DFT results

crystal & system & method & remark & result \\
\hline
clean Mo(110) & surface Mo atom (bonded to H and 10 Mo, and to 2 C and Ru of the adsorbate; 0.1 Å above the adsorbate-free surface's top heavy atom) beside intact adsorbed (benzene)(1,3-cyclohexadiene)ruthenium, areal coverage of 0.89 per square nanometer & r2SCAN ΔSCF on r2SCAN+rVV10 geometries & its lab check passed, but had no case like this; partly dissociated, with a bond stretched by over 18% & core-level Mo 3d5/2 binding energy (from the Fermi level, calibrated to one measured line) 228.07 eV; core-level Mo 3d5/2 binding-energy shift (relative to the substrate's own line) 0.17 eV; initial-state part of the Mo 3d5/2 shift (relative to the substrate's own line) 0.27 eV; final-state (screening) part of the Mo 3d5/2 shift (relative to the substrate's own line) -0.10 eV \\
a-SiO$_{2}$ (4.1 OH/nm²) & Mo atom (in C8H25MoN4; bonded to 4 N, and to 2 O of the surface) of reacted Mo(NMe2)4 (turned into C8H25MoN4 (with H from the slab, on O)), areal coverage of 0.69 per square nanometer & HSE06 ΔSCF on r2SCAN+rVV10 geometries & its lab check passed, but had no case like this; one small patch, and a learned potential made the glass; the surface is metastable, as it has a lower form; its calibration, in a metal, may not carry over; other products may be lower; less sure for a transition metal in a compound & core-level Mo 3d5/2 binding energy (from the vacuum level of the adsorbate-free surface, calibrated to one measured line) 234.37 eV \\
bare cubic TaN(100), distorted & Mo atom (bonded to 6 F, and to N of the surface) of intact adsorbed MoF6, coverage 0.65 per nm² & RPBE ΔSCF on r2SCAN+rVV10 geometries & its lab check passed, but had no case like this; the thin slab distorts; the surface is metastable, as it has a lower form; the slab is probably too thin, so it may be 0.4 eV off; its calibration, in a metal, may not carry over; at best metastable, as a reacted form is lower; less sure for a transition metal in a compound & core-level Mo 3d5/2 binding energy (from the Fermi level, calibrated to one measured line) 229.95 eV \\
bare monoclinic HfO2(-111) & Mo atom (bonded to 2 O and 2 Cl, and to 2 O of the surface) of intact adsorbed MoO2Cl2, coverage 0.76 per nm² & HSE06 ΔSCF on r2SCAN+rVV10 geometries & its lab check passed, but had no case like this; its calibration, in a metal, may not carry over; less sure, as electrons probably drifted into a level that the hole pulls down; functionals disagree widely; less sure for a transition metal in a compound & core-level Mo 3d5/2 binding energy (from the vacuum level of the adsorbate-free surface, calibrated to one measured line) 238.41 eV \\
amorphous Al2O3 between Mo(110) electrodes with 6.2 more O per nm² & Mo atom (bonded to 2 O at 2.10 to 2.28 Å, 1 N at 2.11 Å and 4 Mo at 2.77 to 3.27 Å; bonded to the added N; in the electrode's outer plane) at interstitial N (1.3 Å outside the electrode's outer plane) in a stack & PBEsol ΔSCF on r2SCAN geometries & atoms' shifts narrowly missed their lab check; one small model of the interface; the stack has a lower, rebuilt form; includes a wider rearrangement of the stack & core-level Mo 3d5/2 binding energy (from the Fermi level, calibrated to one measured line) 228.60 eV; core-level Mo 3d binding-energy shift (relative to the mean line inside the electrode without the defect) 0.47 eV; initial-state part of the Mo 3d shift (relative to the mean line inside the electrode without the defect) 0.61 eV; final-state (screening) part of the Mo 3d shift (relative to the mean line inside the electrode without the defect) -0.14 eV \\
monoclinic HfO2(010) between Mo(110) electrodes & Mo atom (bonded to 14 Mo at 2.67 to 3.19 Å; 4.4 Å into the electrode from the electrode's outer plane) in a stack & PBEsol ΔSCF on r2SCAN geometries & atoms' shifts narrowly missed their lab check; one small model of the interface & core-level Mo 3d5/2 binding energy (from the Fermi level, calibrated to one measured line) 228.18 eV; core-level Mo 3d binding-energy shift (relative to the mean line inside the electrode) 0.00 eV; initial-state part of the Mo 3d shift (relative to the mean line inside the electrode) 0.00 eV; final-state (screening) part of the Mo 3d shift (relative to the mean line inside the electrode) 0.00 eV \\
Ru(0001)-(2×2) with 0.25 ML of O in hcp sites & Mo atom (in C6H6Mo; bonded to 6 C, and to O and 3 Ru of the surface) of reacted Mo(C6H6)2 (split into C6H6Mo (on O and Ru) and C6H6 (with no bond to the surface)), areal coverage of 0.99 per square nanometer & PBEsol ΔSCF on r2SCAN+rVV10 geometries & its lab check passed, but had no case like this; its calibration, in a metal, may not carry over; other products may be lower; less sure for a transition metal in a compound & core-level Mo 3d5/2 binding energy (from the Fermi level, calibrated to one measured line) 228.02 eV \\
clean Al(111) & Mo atom (in Cl2MoO; bonded to O and 2 Cl, and to 3 Al of the surface) of the adsorbed product of the step MoO2Cl2 → MoOCl2* + O*, areal coverage of 0.91 per square nanometer & r2SCAN ΔSCF on r2SCAN+rVV10 geometries & its lab check passed, but had no case like this; its calibration, in a metal, may not carry over; the product may have lower forms; about the mean of a spin-split line; less sure for a transition metal in a compound & core-level Mo 3d5/2 binding energy (from the Fermi level, calibrated to one measured line) 228.37 eV \\
bare RuAl(110) surface & Mo atom (bonded to 6 F, and to Ru of the surface) of intact adsorbed MoF6, areal coverage of 1.00 per square nanometer & RPBE ΔSCF on r2SCAN+rVV10 geometries & its lab check passed, but had no case like this; partly dissociated, with a bond stretched by over 18%; its calibration, in a metal, may not carry over; at best metastable, as a reacted form is lower; less sure for a transition metal in a compound & core-level Mo 3d5/2 binding energy (from the Fermi level, calibrated to one measured line) 230.07 eV \\